trigonal PbGeTe3 (P-31m) was studied in vdW-DF3-opt2, where its formation energy equals -0.1 eV per atom. tetragonal Cs2Na2SeIBr (I4mm) was studied in DFT-r2SCAN, where its theoretical VBM–CBM gap equals 2.8 eV. orthorhombic MgTaAu2 (Pmmm) (lattice parameters set to MgTaIr2 values) was studied in DFT (LDA), where its density of electronic states g(E) within roughly 0.2 eV on either side of the Fermi level equals 0.601 states/eV per atom and its average electron speed at the Fermi level equals 5.099 10⁵ m/s. Within B3LYP+SOC, trigonal SrCd2F6 (P-31m) is found to have a theoretical VBM–CBM gap of 6.3 eV.